Simulation summary

Formula & Space group & Theory & Incompressibility [GPa] \\
\hline
Gd4Co3Ga16 & P4/mmm & r2SCAN & 95 \\